1. interstitial O near the a-SiO₂/a-InGaZnO₄ interface in structure model 2, amorphous InGaZnO₄ side of interface 2, depth 1.1 Å, bound to 2 In and 1 Zn in the +2 charge state, 2 In and 1 Zn in the -2 state: hybrid DFT (HSE06) (remark: one site in one model; the glass itself may hold the carrier; the defect moves or rebonds away from this site; this method missed its lab check; includes rebonding) vertical transition level relative to the a-InGaZnO₄ valence band maximum, q = +2 → +1 1.85 eV, Franck-Condon relaxation energy in charge state +1 after the vertical transition from +2 1.42 eV, configuration coordinate displacement ΔQ for the +2/+1 transition 5.1 amu^½ Å